Q: What does LAK on r²SCAN geometries give for a Ga atom (bonded to 4 O at 1.82 to 2.02 Å) in amorphous InGaZnO4 with a low mass density of 4.75 g cm⁻³ (quenched sample no. 2, free of defects) (remark: such values missed their lab check; a learned potential made the glass)?
A: The quadrupole coupling C_Q of ⁷¹Ga is 28.0 MHz.

Q: What does HSE06 on r²SCAN geometries give for a Ga atom (with a share of the trapped electrons; neighbours O at 1.81, 1.93 and 1.95 Å; nearest metal Ga at 2.42 Å; 1.34 Å from the defect) at an O vacancy (charge 0; the missing O was bonded to 3 Ga; nearest metals Ga at 1.3 Å, Ga at 1.8 Å, Ga at 1.9 Å, Ga at 3.2 Å and Ga at 3.4 Å) in a-Ga2O3 (remark: such values missed their lab check; a learned potential made the glass; includes a lasting rearrangement of the glass)?
A: The quadrupole coupling C_Q of ⁷¹Ga is -27.5 MHz and the field-gradient asymmetry η is 0.33.

Task: estimate the LAK on r²SCAN geometries result for a Ga atom (bonded to 4 O at 1.79 to 1.88 Å) in amorphous In-Ga-Zn oxide (In:Ga:Zn = 2:2:1) (defect-free, quenched sample 1) (remark: such values missed their lab check; a learned potential made the glass).
Answer: quadrupole coupling C_Q of ⁷¹Ga -24.0 MHz

Task: estimate the HSE06 on r²SCAN geometries result for a Ga atom (bonded to 4 O at 1.84 to 1.91 Å) in non-crystalline In-Ga oxide of metal composition In:Ga = 1:1 (quenched sample no. 2, free of defects) (remark: such values missed their lab check; a learned potential made the glass).
Answer: quadrupole coupling C_Q of ⁷¹Ga 12.9 MHz

Task: estimate the LAK on r²SCAN geometries result for a Ga atom (bonded to 5 O; to 4 O without the defect; 3.14 Å from the defect) at an O vacancy holding one H (charge -1; as H on metal; the missing O was bonded to 2 Ga and 1 Zn; nearest metals In at 1.8 Å, Zn at 2.1 Å, Ga at 2.7 Å, In at 3.0 Å and Ga at 3.1 Å) in In-Ga-Zn oxide (amorphous, 1:1:2 metal atomic ratio) (remark: such values missed their lab check; a learned potential made the glass; it may ionize in a larger cell; metals trap two of the electrons, and in HSE06 such forms are almost never as stable as charge +1).
Answer: quadrupole coupling C_Q of ⁷¹Ga 17.3 MHz

Q: What does r²SCAN with semicore states give for a Ga atom (bonded to 4 O at 1.81 to 1.91 Å) in non-crystalline Ga-Zn oxide of metal composition Ga:Zn = 1:1 (quenched sample no. 1, free of defects) (remark: such values missed their lab check; a learned potential made the glass)?
A: The quadrupole coupling C_Q of ⁷¹Ga is 21.4 MHz.

Task: estimate the DFT (r2SCAN) result for a Ga atom (bonded to 4 O; 2.62 Å from the defect) at an O vacancy (charge +2; the missing O was bonded to 1 In and 2 Ga; nearest metals Ga at 2.6 Å, In at 2.7 Å, Ga at 3.1 Å, Ga at 3.3 Å and Zn at 3.4 Å) in In-Ga-Zn oxide (amorphous, 1:4:1 metal atomic ratio) (remark: such values missed their lab check; a learned potential made the glass; includes a lasting rearrangement of the glass).
Answer: quadrupole coupling C_Q of ⁷¹Ga 18.0 MHz and field-gradient asymmetry η 0.76

Task: estimate the LAK on r²SCAN geometries result for a Ga atom (bonded to 5 O; 2.79 Å from the defect) at interstitial H (charge +1; as a hydroxyl; nearest metals Ga at 2.4 Å, Ga at 2.6 Å, Ga at 2.6 Å, Ga at 2.8 Å and Ga at 3.4 Å) in non-crystalline Ga-Zn oxide of metal composition Ga:Zn = 5:1 (remark: such values missed their lab check; a learned potential made the glass; includes a lasting rearrangement of the glass).
Answer: quadrupole coupling C_Q of ⁷¹Ga 17.3 MHz

Task: estimate the LAK on r²SCAN geometries result for a Ga atom (bonded to 5 O; 3.28 Å from the defect) at interstitial H (charge -1; as a hydroxyl; nearest metals In at 2.7 Å, In at 2.7 Å, In at 2.7 Å, Ga at 2.8 Å and In at 3.2 Å) in non-crystalline In-Ga oxide of metal composition In:Ga = 3:1 (remark: such values missed their lab check; a learned potential made the glass; metals trap two of the electrons, and in HSE06 such forms are almost never as stable as charge +1; includes a lasting rearrangement of the glass).
Answer: quadrupole coupling C_Q of ⁷¹Ga -19.7 MHz

Task: estimate the HSE06 on r²SCAN geometries result for a Ga atom (bonded to 4 O; 3.92 Å from the defect) at an O vacancy holding one H (charge -1; as H on metal; the missing O was bonded to 4 Zn; nearest metals Zn at 1.6 Å, Zn at 1.8 Å, Zn at 1.9 Å, Zn at 2.1 Å and Zn at 2.9 Å) in non-crystalline Ga-Zn oxide of metal composition Ga:Zn = 1:2 (remark: such values missed their lab check; a learned potential made the glass; it may ionize in a larger cell; metals trap two of the electrons, and in HSE06 such forms are almost never as stable as charge +1).
Answer: quadrupole coupling C_Q of ⁷¹Ga 18.0 MHz